DFT results

Task: estimate the PBEsol result for Si: silicon with 3 B and 1 Ga added, and 3 Si removed, structure 5e6140.
Answer: energy relative to the initial configuration 0.14 eV